Computed values

Task: estimate the DFT (PBEsol) result for the band of the Si-O stretch of OH bonded to Hf and Si (mixed with the bend of OH bonded to Si; motion of the slab's own bonds; one mode per cell) at the reacting site after the step O-HfCl3* + Me2NNH2 → O-HfCl2(NHNMe2)* + HCl (earlier: HfCl4 binds at O-H and loses Cl as HCl) on Q³ α-cristobalite SiO2(101) surface (4.9 SiOH nm⁻²) (simulation cell of 1.6 nm²) (remark: not checked against measurements; the product may have lower forms; rough, from few k-points).
Answer: IIR per cell (in-plane, x + y) 150 km/mol